r²SCAN gives BaSr2In9 (space group R-3m) an average partial charge on barium by Bader partitioning of 1.21 e, an average partial charge on strontium by Bader partitioning of 1.30 e and an average partial charge on indium by Bader partitioning of -0.42 e.
r²SCAN predicts that La₃Pd₄Sb₄ (space group Immm, #71) has an average partial charge on lanthanum by Bader partitioning of 1.60 e, an average partial charge on palladium by Bader partitioning of -0.75 e and an average partial charge on antimony by Bader partitioning of -0.45 e.
r²SCAN predicts that Cd3O2 (space group Cc) has an average partial charge on cadmium by Bader partitioning of 0.80 e and an average partial charge on oxygen by Bader partitioning of -1.20 e.
r²SCAN predicts that BaMo₃As₃ (space group P6₃/m, #176) has an average partial charge on barium by Bader partitioning of 1.38 e, an average partial charge on molybdenum by Bader partitioning of 0.52 e and an average partial charge on arsenic by Bader partitioning of -0.98 e.